Calculated properties

zincblende InP in F-43m, #216 | GLLB-SC | mean electron mass 0.08 electron masses [expt.: electron mass 0.08 m_e (zincblende, 298 K)]
TiMg2SiO6 in R3, #146 | LDA (remark: doubtful) | mean electron mass 2.15 electron masses
SrGaSiH in P3m1 | PW91 | mean electron mass 0.25 electron masses
wurtzite CdSe in P63mc, #186, at 3 GPa | LDA | mean electron mass 0.05 electron masses [expt.: CdSe (wurtzite, P63mc) at ambient pressure: electron mass 0.13 m_e (300 K)]
CaAlSiH in P3m1, on the lattice of SrAlSiH | GLLB-SC | mean electron mass 0.33 electron masses
c-BN, +2% biaxial strain in (111), no Poisson relaxation | non-SCC DFTB (tight binding) | mean electron mass 0.54 electron masses
strontium zinc nitride (Sr2ZnN2) in I4/mmm, #139 | PBEsol | mean electron mass 0.33 electron masses
zinc-blende ZnSe in F-43m | PBEsol | mean electron mass 0.09 electron masses [expt.: electron mass 0.17 m_e (cubic)]
sodium hydride (NaH) in Fm-3m, #225 | AM05 | mean electron mass 0.47 electron masses
HfSiC2 in P3m1 | PBE | mean electron mass 0.35 electron masses
MgZn2Te3 in P3m1 | PBEsol | mean electron mass 0.10 electron masses
ordered Cd0.5Zn0.5S in P-4m2, #115, at 1 GPa | r2SCAN | mean electron mass 0.17 electron masses
rocksalt CsF, -3% biaxial strain in (001), no Poisson relaxation | GLLB-SC | mean electron mass 0.60 electron masses
antifluorite Li2Se in Fm-3m, at 1.5 GPa | PBEsol | mean electron mass 0.36 electron masses
InB3N4 in P-43m, #215 | PBE | mean electron mass 0.88 electron masses
ordered Ga0.25Al0.75N in I-42m, #121 | PBE | mean electron mass 0.30 electron masses